DFT results

- AgC2N3 (Pnma), -3% biaxial strain in the (001) plane: DFT (PBEsol) (remark: doubtful) me* 0.76 m0
- Li2SrCrO4 (I-42m): SCAN me* 2.05 m0
- MgPbMo2O8 (I-4): DFT (PBEsol) me* 1.33 m0
- PbZrO3 (Amm2), +0.75% uniaxial strain along [001]: HSE06 hybrid DFT me* 0.35 m0
- InGa3Al4As8 (C2): HSE06 hybrid DFT me* 0.14 m0
- C5H5Cl3Ti (P21/m), at a pressure of 1.5 GPa: rVV10 (remark: doubtful: the cell may not be fully relaxed) me* 3.73 m0
- CsKNa2Cd4P4 (I4mm): N12 me* 0.11 m0
- Na2InBiI6 (R3), (0001)-plane biaxial strain: +1%, cell clamped out of plane: GLLB-SC me* 0.88 m0